Compound; Symmetry; Case; Theory; Result
NbV3Cr4Al4; P-3m1, trigonal; -; GGA-PBEsol; "shear modulus μ 56 GPa; E-modulus 150 GPa"
ZrNi2; Fd-3m; (111) surface, no spin; r²SCAN; E_surf 2.1 J m-2
KCo3Ru4O12; P-1, triclinic; -; r²SCAN; volume 12 Å³ per atom
Hg3AsS4Cl; P63mc, hexagonal; -; r²SCAN+rVV10; "shear modulus μ 17 GPa; E-modulus 44 GPa"
Hf3WN6; P1, triclinic; no spin; r²SCAN; heat of formation -1.5 eV per atom
CoRuO2(BO3); P21/c, monoclinic; -; r²SCAN+U; calculated direct band gap 0.77 eV
Li2AcV2O6; I4/mmm, tetragonal; -; r²SCAN; volume 12 Å³ per atom
Zn3MoO5; P1, triclinic; -; r²SCAN; "volumetric mass density 5.79 g/cm^3; formation energy with respect to competing phases 63 meV atom⁻¹; crystal binding energy relative to isolated atoms 4.44 eV per atom"